First-principles data

crystal  system  method  remark  result
the aqueous cleavage of the Ge-O bond of Ge(GeH3)(OH)2-OGeH3 (a cluster model of germanium's native oxide) by HF with H3O⁺  3 further explicit waters, etchant at 1 mol/L, its parts already together, associative path  PBE0-D3(BJ)/SMD//B3LYP-D4  this method missed its lab check  ΔG of the reactant complex vs. separated reactants (25 °C) 11.3 kJ/mol; G_rel of the Ge–F bond-forming, H-transfer transition state TS1 (25 °C, zero at separated reactants) 28.0 kJ/mol; relative Gibbs energy of intermediate 1 (adduct, 25 °C, separated reactants = 0) 6.3 kJ/mol; G(TS2) − G(separated reactants) for H transfer at 25 °C 14.4 kJ/mol; ΔG of the second intermediate vs. separated reactants (adduct, 25 °C) 17.6 kJ/mol; TS3 free energy vs. free reactants (Ge-O bond rupture, 25 °C) 20.1 kJ/mol
the aqueous cleavage of the Ge-Si bond of GeH(SiH3)(OH)-SiH3 (a cluster model of SiGe) by OH⁻ with N(CH3)4⁺  3 further explicit waters, etchant at 1 mol/L, its parts already together, direct path with no adduct  r2SCAN-D4/SMD//B3LYP-D4  this method missed its lab check  ΔG of the reactant complex vs. separated reactants (25 °C) -1.2 kJ/mol; free energy of TS1 (forming Ge-O, breaking Ge-Si) relative to isolated reactants at 25 °C 89.3 kJ/mol; free energy at 25 °C of the bond-cleaved intermediate with a new group on the centre, relative to the isolated reactants 70.2 kJ/mol; G(TS2) − G(separated reactants) for H transfer at 25 °C 72.0 kJ/mol; relative free energy of the product complex (PC) at 25 °C, with the sum of the isolated reactants set to zero -4.8 kJ/mol
Si-N bond-breaking reaction in wet etching of silicon nitride by aqueous H₃PO₄ plus H₃O⁺ (cluster model Si(OH)₃-NH₂)  microsolvated by 3 additional H2O, c(preassociated etchant) = 1 mol/L, associative path  ωB97M-V/SMD//B3LYP-D4  this method missed its lab check  ΔG of the reactant complex vs. separated reactants (25 °C) -19.3 kJ/mol; free energy of the Si–O bond-forming transition state TS1 relative to the isolated reactants at 25 °C -3.1 kJ/mol; free energy ΔG of the reaction intermediate referenced to infinitely separated reactants (adduct, 25 °C) -34.0 kJ/mol; G(TS2) − G(separated reactants) for Si–N bond breaking with H transfer at 25 °C -10.6 kJ/mol
Si–H bond-breaking reaction of the model silicon cluster Si(SiH₃)₃-H with HF₂⁻ in water  2 additional explicit water molecules, 1 M etchant, associative mechanism  PBE0-D3(BJ)/SMD//B3LYP-D4  this method missed its lab check  ΔG of the reactant complex vs. separated reactants (25 °C) 32.9 kJ/mol; free energy of the Si–F bond-forming transition state TS1 relative to the isolated reactants at 25 °C 77.5 kJ/mol; free energy ΔG of the reaction intermediate referenced to infinitely separated reactants (adduct, 25 °C) 69.4 kJ/mol; relative free energy of the product complex (PC) at 25 °C, with the sum of the isolated reactants set to zero -11.3 kJ/mol
Si–Ge bond scission in aqueous Si(GeH₃)₃-GeH₃, a molecular model of SiGe, by H2O with the aid of H₃PO₄  explicit solvation by 3 extra waters, 1 molar etchant, direct channel, not via an adduct  ωB97M-V/SMD//B3LYP-D4  this method missed its lab check  ΔG of the reactant complex vs. separated reactants (25 °C) 34.8 kJ/mol; free energy at 25 °C of the bond-cleaved intermediate with a new group on the centre, relative to the isolated reactants 130.2 kJ/mol; G(TS2, 2 H transfers) − G(separated reactants) at 25 °C 133.6 kJ/mol; relative free energy of the product complex (PC) at 25 °C, with the sum of the isolated reactants set to zero -0.2 kJ/mol
the aqueous cleavage of the Si-Si bond of SiH(SiH3)2-SiH3 (a cluster model of silicon) by HF  4 further explicit waters, etchant at 1 mol/L, associative path  DLPNO-CCSD(T)/CBS//B3LYP-D4 plus ωB97M-V/SMD solvation  this method missed its lab check  ΔG of the reactant complex vs. separated reactants (25 °C) 33.9 kJ/mol; free energy of activation from the separated reactants to the first transition state at 25 °C (Si–F bond formation with 2 hydrogen transfers) 101.8 kJ/mol; free energy ΔG of the reaction intermediate referenced to infinitely separated reactants (adduct, 25 °C) 98.3 kJ/mol; TS2 free energy referenced to the infinitely separated reactants (Si–Si bond rupture and H transfer, 25 °C) 135.9 kJ/mol; relative free energy of the product complex (PC) at 25 °C, with the sum of the isolated reactants set to zero -29.1 kJ/mol
NH₄⁺-assisted cleavage by F⁻ of the Si–O bond in a Si(OSiH₃)₂(OH)-OH cluster representing SiO₂ in water  microsolvated by 3 additional H2O, c(preassociated etchant) = 1 mol/L, associative path  ωB97M-V/C-PCM//B3LYP-D4  this method missed its lab check  ΔG of the reactant complex vs. separated reactants (25 °C) 7.7 kJ/mol; free energy of the Si–F bond-forming transition state TS1 relative to the isolated reactants at 25 °C 41.1 kJ/mol; relative Gibbs energy of intermediate 1 (adduct, 25 °C, separated reactants = 0) 20.9 kJ/mol; G(TS2, 2 H transfers) − G(separated reactants) at 25 °C 58.1 kJ/mol; ΔG of the second intermediate vs. separated reactants (adduct, 25 °C) 48.7 kJ/mol; ΔG(INT3, adduct) vs. separated reactants at 25 °C 50.0 kJ/mol
the aqueous cleavage of the Zr-O bond of Zr(OH)3-OZr(OH)3 (a cluster model of ZrO2) by H3PO4  6 further explicit waters, etchant at 1 mol/L, a path on which the metal first binds the new group  r2SCAN-D4/SMD//B3LYP-D4  this method missed its lab check; includes the metal's uptake of water; the metal may hold too few waters; forms with a further bridge, which can be much lower, were left out  ΔG of the reactant complex vs. separated reactants (25 °C) -117.1 kJ/mol; free energy of the Zr–O bond-forming transition state TS1 relative to the isolated reactants at 25 °C -73.3 kJ/mol; free energy at 25 °C of the intermediate with the bond unbroken and a new non-aqua ligand on the metal centre, relative to the isolated reactants -124.1 kJ/mol; ΔG of TS2 vs. separated reactants (Zr–O cleavage, 25 °C) -75.8 kJ/mol; relative free energy of the product complex (PC) at 25 °C, with the sum of the isolated reactants set to zero -119.8 kJ/mol
Si–Ge bond cleavage in Si(SiH₃)₂(OH)-GeH₃ (a cluster model of SiGe) by OH⁻ in aqueous solution  3 additional explicit water molecules, 1 M etchant, associative mechanism  ωB97M-V/C-PCM//B3LYP-D4  this method missed its lab check  ΔG of the reactant complex vs. separated reactants (25 °C) -20.2 kJ/mol; G_rel of the Si–O bond-forming, H-transfer transition state TS1 (25 °C, zero at separated reactants) 30.9 kJ/mol; relative Gibbs energy of intermediate 1 (adduct, 25 °C, separated reactants = 0) -8.3 kJ/mol; ΔG(IM2) relative to isolated reactants (bond cleaved, new group on central atom, T = 25 °C) -32.1 kJ/mol; Gibbs free energy change at 25 °C from the isolated reactants to the third transition state (transfer of hydrogen) -12.1 kJ/mol; relative free energy of the product complex (PC) at 25 °C, with the sum of the isolated reactants set to zero -82.1 kJ/mol
oxidation of the Si-Si linkage in SiH(SiH₃)₂-SiH₃ (a molecular model of silicon) in aqueous media with H₂O₂ as the oxidant  1 extra explicit H2O, 1 M etchant, multistep oxidation  r2SCAN-D4/SMD//B3LYP-D4  this method missed its lab check  ΔG of the reactant complex vs. separated reactants (25 °C) 27.7 kJ/mol; free energy of the Si–O bond-forming transition state TS1 relative to the isolated reactants at 25 °C 136.5 kJ/mol; relative Gibbs energy of the intermediate (bond unbroken, 25 °C, separated reactants = 0) 125.9 kJ/mol; relative Gibbs energy of TS2 at 25 °C (forming Si–O, breaking Si–Si and O–O, separated reactants = 0) 115.1 kJ/mol; relative free energy of the product complex (PC) at 25 °C, with the sum of the isolated reactants set to zero -443.0 kJ/mol
wet-chemical Si-Ge bond oxidation in SiGe (SiH(GeH₃)(OH)-GeH₃ cluster) by aqueous H₂O₂ containing HCl  +3 explicit H2O, [preassociated etchant] = 1 M, stepwise oxidation  ωB97M-V/C-PCM//B3LYP-D4  this method missed its lab check  ΔG of the reactant complex vs. separated reactants (25 °C) 22.5 kJ/mol; G_rel of the Si–O bond-forming, H-transfer transition state TS1 (25 °C, zero at separated reactants) 43.7 kJ/mol; free energy ΔG of the reaction intermediate referenced to infinitely separated reactants (adduct, 25 °C) 38.6 kJ/mol; G(TS2) − G(separated reactants) at 25 °C (TS2: Ge–O formation, Si–Ge and O–O cleavage, H transfer) 92.5 kJ/mol; relative free energy of the product complex (PC) at 25 °C, with the sum of the isolated reactants set to zero -451.2 kJ/mol
hydrolysis of the Si–O bond in the SiO₂ cluster model Si(OH)₃-OSi(OH)₂F by H2O in aqueous solution  extra explicit H2O: 3, medium: pure water, mechanism: associative  r2SCAN-D4/SMD//B3LYP-D4  this method missed its lab check  ΔG of the reactant complex vs. separated reactants (25 °C) -9.8 kJ/mol; free energy of the Si–O bond-forming transition state TS1 relative to the isolated reactants at 25 °C 44.8 kJ/mol; relative Gibbs energy of intermediate 1 (adduct, 25 °C, separated reactants = 0) 43.0 kJ/mol; ΔG of the second intermediate vs. separated reactants (adduct, 25 °C) 63.2 kJ/mol; relative free energy of the product complex (PC) at 25 °C, with the sum of the isolated reactants set to zero 6.1 kJ/mol
the aqueous cleavage of the Si-N bond of Si(NH2)(OH)2-NHSiH3 (a cluster model of silicon nitride) by HF with H3PO4  3 further explicit waters, etchant at 1 mol/L, its parts already together, associative path  LC-ωPBE-D3(BJ)/SMD//B3LYP-D4  this method missed its lab check  ΔG of the reactant complex vs. separated reactants (25 °C) -13.7 kJ/mol; free energy of the Si–O bond-forming transition state TS1 relative to the isolated reactants at 25 °C 7.5 kJ/mol; relative Gibbs energy of intermediate 1 (adduct, 25 °C, separated reactants = 0) -19.3 kJ/mol; G(TS2) − G(separated reactants) for H transfer at 25 °C -13.8 kJ/mol; ΔG of the second intermediate vs. separated reactants (adduct, 25 °C) -46.7 kJ/mol; G_rel of TS3 (Si–F formation + H transfer, 25 °C, zero at isolated reactants) -10.4 kJ/mol
HF-induced rupture of the Zn–O bond of Zn(OH)(H₂O)₂–OGa(OH)₂(H₂O) in aqueous medium (cluster representing an oxide of In, Ga, Zn or Sn, like IGZO or ITO)  pathway with the entering group first bound to the metal, at 1 M etchant with 3 more explicit waters  ωB97M-V/C-PCM//B3LYP-D4  this method missed its lab check; includes the metal's uptake of water; the metal may hold too few waters; forms with a further bridge, which can be much lower, were left out  ΔG of the reactant complex vs. separated reactants (25 °C) -52.1 kJ/mol; free energy of the Zn–F bond-forming transition state TS1 relative to the isolated reactants at 25 °C -26.9 kJ/mol; free energy at 25 °C of the intermediate with the bond unbroken and a new non-aqua ligand on the metal centre, relative to the isolated reactants -47.9 kJ/mol; relative free energy of the product complex (PC) at 25 °C, with the sum of the isolated reactants set to zero -40.6 kJ/mol
reaction of Si(OH)₂F-OH with HF and H₃PO₄ in water that cleaves its Si-O bond  microsolvated by 3 additional H2O, c(preassociated etchant) = 1 mol/L, associative path  PBE0-D3(BJ)/SMD//B3LYP-D4  this method missed its lab check  ΔG of the reactant complex vs. separated reactants (25 °C) 16.9 kJ/mol; G_rel of the Si–F bond-forming, H-transfer transition state TS1 (25 °C, zero at separated reactants) 41.2 kJ/mol; relative Gibbs energy of intermediate 1 (adduct, 25 °C, separated reactants = 0) 11.2 kJ/mol; ΔG of the second intermediate vs. separated reactants (adduct, 25 °C) 25.0 kJ/mol; ΔG(INT3, adduct) vs. separated reactants at 25 °C 15.7 kJ/mol; TS3 free energy vs. free reactants (Si-O bond rupture, 25 °C) 27.8 kJ/mol
Si(OH)F₂-NHSiH₃ + HO₂⁻ (O-O intact) in aqueous solution, Si-N bond cleavage (silicon nitride cluster model)  3 additional explicit water molecules, 1 M etchant, associative mechanism  LC-ωPBE-D3(BJ)/SMD//B3LYP-D4  this method missed its lab check  ΔG of the reactant complex vs. separated reactants (25 °C) -26.7 kJ/mol; free energy of the Si–O bond-forming transition state TS1 relative to the isolated reactants at 25 °C 18.5 kJ/mol; relative Gibbs energy of intermediate 1 (adduct, 25 °C, separated reactants = 0) -31.5 kJ/mol; ΔG of the second intermediate vs. separated reactants (adduct, 25 °C) 0.9 kJ/mol; Gibbs free energy change at 25 °C from the isolated reactants to the third transition state (transfer of hydrogen) 9.9 kJ/mol; ΔG(INT3, adduct) vs. separated reactants at 25 °C 9.4 kJ/mol